First-principles data

We ran DFT-PBEsol on the band of the Si-O stretch of OH bonded to Si (mixed with the bend of OH bonded to Si; motion of the slab's own bonds; the lower in wavenumber of 2 such; 2 modes per cell) at the reacting site before the step O-SiMe3* + SiH2(NEt2)2 → O-SiH2(NEt2)* + SiMe3(NEt2) (earlier: SiMe3(NMe2) binds at O-H and loses NMe2 as HNMe2) on (101)-oriented alpha-cristobalite SiO₂ with 4.9 Q3 Si-OH surface sites per nm² (simulation cell of 1.6 nm²) (remark: not checked against measurements) and found that its infrared band strength per cell for out-of-plane polarisation is 160 km/mol.